Simulation summary

Compound  Space group  Functional  Average QTAIM charge of Rb [e]  Average QTAIM charge of Ce [e]  Average QTAIM charge of Bi [e]  Average QTAIM charge of S [e]
Rb₃CeBi₂S₆  C2/m  r2SCAN+rVV10  0.80  1.88  1.38  -1.17